DFT results

MgBeO2 (space group Pna2_1), N atom occupying an O lattice site (NO), 4a site (0.11, 0.15, 0.43), most favorable growth conditions for the defect; r2SCAN with HSE06 band edges; E_form (E_F at midgap): 1.65 eV